Computed values

crystal; system; theory; remark; qB(reacting W, TS) from Bader charge analysis [e]; qB(reacting C, TS) from Bader charge analysis [e]; qB(reacting H, TS) from Bader charge analysis [e]
W(110) (clean surface); "reaction HfCp(NMe2)3 → C11H22HfN3* + H* (by C-H scission; HfCp(NMe2)3 = (cyclopentadienyl)tris(dimethylamido)hafnium) at a full inhibitor layer of hexafluoroacetylacetone (enol) (bound by Hhfac → C5HO2F6* + ½ H2; 2.0 per nm²), less one molecule per cell,, 1.48 nm² periodic slab model"; r2SCAN+rVV10; an unconfirmed saddle; 0.28; -0.58; -0.09